Calculated properties

formula & symmetry & system & method & remark & initial-state As 3d core-level binding-energy shift relative to the perfect crystal, averaged over 3 atoms 3.1 Å from the defect center [eV] & initial-state As 3d core-level binding-energy shift relative to the perfect crystal, averaged over 5 atoms 4.2 Å from the defect center [eV] & initial-state As 3d core-level binding-energy shift relative to the perfect crystal, averaged over 3 atoms 5.0 Å from the defect center [eV] \\
\hline
zinc-blende GaAs & F-43m & S on As's site next to Zn on Ga's site, charge 0 & r2SCAN meta-GGA & such values missed their lab check; one k-point can split like atoms by about 0.3 eV & -0.30 & 0.07 & 0.10 \\